Formula, Symmetry, System, Functional, Remark, Result
baddeleyite-type hafnium(IV) oxide, -, "iridium on the hafnium site, net spin 0 μB at charge -1 and 1 μB at charge -2", hybrid DFT (HSE06), a lower electronic state was found; one charge is never the lowest (negative U); the host also self-traps holes; such energies were too low in their lab check, "E_em^vert (h⁺ capture, initial q = -2) 1.56 eV"
protolytic elimination of CH4 from Al(CH3)3 + HCl to form Al(CH3)2Cl in the gas phase, -, -, r2SCAN-D4//ωB97X-D3(BJ), -, enthalpy change of the reaction at 298 K -178.6 kJ mol⁻¹
"O⁻ formation from gaseous TaO2Br by electron-induced ion-pair dissociation, leaving TaOBr⁺", -, -, r2SCAN-D4//ωB97X-D3(BJ), not checked against measurements, thermodynamic energy threshold E_thr at 0 K 13.38 eV
MnP-type IrSi, Pnma, -, RPBE, not checked against measurements; the lattice has imaginary phonons at 295 K in one or more functionals, areal ballistic conductance for transport normal to the (111) plane 0.587 ×10¹⁵ S/m²; direction-averaged specific Sharvin conductance 0.458 ×10¹⁵ S/m²
CH on Al/Sc-terminated Al3Sc(111) with 13.8 preadsorbed Al atoms/nm², -, 1.16 nm² cell, r2SCAN+rVV10//rev-vdW-DF2, the same calculation in rev-vdW-DF2 missed its lab check on clean surfaces, "E_f (vs. CH4(g), H2(g)) 0.62 eV; shift in adsorption energy vs. the clean surface (positive if weaker) -0.70 eV"
"H⁻ formation from gaseous AlHCl2 by electron-induced ion-pair dissociation, leaving AlCl2⁺", -, -, CCSD(T)//ωB97X-D3(BJ), not checked against measurements, thermodynamic energy threshold E_thr at 0 K 10.69 eV
gas-phase dissociative ionization e⁻ + HfCl(NMe2) → HfCl⁺ + NMe2 + 2 e⁻, -, -, r2SCAN-D4//ωB97X-D3(BJ), not checked against measurements; the spin-orbit correction may lower a closed shell slightly too much, thermodynamic energy threshold E_thr at 0 K 10.90 eV
"free-standing Hf0.5Zr0.5O2 slab (parent phase: monoclinic P21/c, orientation: (100), cation layers: 12)", -, "Hf and Zr in alternate planes, bare", r2SCAN+rVV10, not checked against measurements, "mean cation–anion bond length in cation layer 1 (numbered from the surface, average of the two faces) 2.078 Å; mean cation–anion bond length in cation layer 2 (numbered from the surface, average of the two faces) 2.130 Å; mean cation–anion bond length in cation layer 3 (numbered from the surface, average of the two faces) 2.135 Å; mean cation–anion bond length in cation layer 4 (numbered from the surface, average of the two faces) 2.134 Å; mean cation–anion bond length in cation layer 5 (numbered from the surface, average of the two faces) 2.134 Å; mean cation–anion bond length in cation layer 6 (numbered from the surface, average of the two faces) 2.134 Å"